First-principles data

r²SCAN gives Si on the Ni site at the Σ11 (113)[1-10] symmetric tilt grain boundary in fluorite NiSi₂ (Γ = 1/0.72 nm⁻² (antisite atoms)) (remark: not checked against measurements) a solute segregation energy to the energetically preferred site from a substitutional site in bulk NiSi₂ (negative if bound) of -0.61 eV.